compound	symmetry	case	functional	remark	energy of substitution [eV]
diiron arsenide	P4/nmm	substitutional Mn on the Fe site (12-fold site), 1 of 16 replaced	SevenNet-0 (machine-learned potential)	-	-0.1
RuIrO4	Cmmm	substitutional Nb on the Ir site, 1 of 4 replaced	PBEsol	-	-5.1
HfNbAlC	P-3m1	N substituting for C (next to 6 Nb), 1 in 8	r2SCAN	doubtful: it includes the strain energy of another functional's geometry	-0.8
Nb4AsP3	Pmm2	Si substituting for As, 1 in 4	WC	doubtful: it includes the strain energy of another functional's geometry	0.8
TiSiC2	P3m1	substitutional Sb on the Si site (site 1 of 2), 1 of 8 replaced	r2SCAN	doubtful	2.7
ordered TaSi0.5Ge0.5	Imm2	substitutional Sb on the Si site, 1 of 8 replaced	r2SCAN	-	1.4
La5YO9	R3	substitutional P on the O site (site 2 of 5), 1 of 18 replaced	PBEsol	doubtful: it includes the strain energy of another functional's geometry	8.1
ordered InP0.5As0.25Sb0.25	P-42m	substitutional Sn on the Sb site, 1 of 4 replaced	PBEsol	doubtful	0.9
CsCl-type ruthenium monosilicide	-	substitutional Ga on the Si site, 1 of 16 replaced	PBEsol	-	0.3
chalcopyrite lithium gallium ditelluride	-	substitutional Cd on the Ga site, 1 of 10 replaced	r2SCAN	-	0.9
C	Fmmm	P substituting for C, 1 in 48	SCAN	doubtful: it includes the strain energy of another functional's geometry	3.5
ordered Hf0.25Zr0.75O2	Pmm2	substitutional vanadium on the Zr site (site 2 of 2), 1 of 6 replaced	RPBE	doubtful: it includes the strain energy of another functional's geometry	3.6
NbSiC2	P63mc	Sc substituting for Nb, 1 in 8	PBE	doubtful: it includes the strain energy of another functional's geometry	-0.7
CaAu2Cd	Fm-3m	substitutional Ag on the Au site, 1 of 16 replaced	LDA	doubtful: it includes the strain energy of another functional's geometry	0.6
In6P5Sb	Pm	Hg substituting for In (site 6 of 6), 1 in 12	PBEsol+D3	doubtful: it includes the strain energy of another functional's geometry	0.4
IrO2	P42/mnm	P substituting for O, 1 in 16	SevenNet-l3i5 (machine-learned potential)	-	2.5
TiTaAl6	Cmmm	In substituting for Al (site 3 of 3), 1 in 24	SevenNet-0 (machine-learned potential)	-	0.9
Pd6ZnPb	P4/mmm	substitutional Al on the Pb site, 1 of 4 replaced	PBEsol	-	-1.4
Al2CS	R3m	substitutional N on the C site, -3.6% biaxial strain in the (0001) plane (indexed on the ordered cell), 1 in 7	PBEsol+D3	doubtful: it includes the strain energy of another functional's geometry	-2.9
AuAgTe4	P2/c	Se substituting for Te (3-fold site), 1 in 16	SevenNet-l3i5 (machine-learned potential)	-	0.0
In2GaAsSb2	P3m1	substitutional Te on the Sb site (next to 1 Ga and 3 In), 1 of 8 replaced	PBE	doubtful: it includes the strain energy of another functional's geometry	-0.3
ordered Sn0.5Ge0.5S0.5Se1.5	P3m1	substitutional Bi on the Se site (site 3 of 3), 1 of 12 replaced	r²SCAN+rVV10	doubtful: it includes the strain energy of another functional's geometry	0.5
ordered In0.75Ga0.25Se0.75S0.25	P3m1	substitutional Ge on the Ga site, 1 of 4 replaced	LDA	doubtful: it includes the strain energy of another functional's geometry	1.3
Ti2AlC MAX phase	P63/mmc	substitutional Ta on the Ti site, 1 of 16 replaced	PBEsol	-	0.1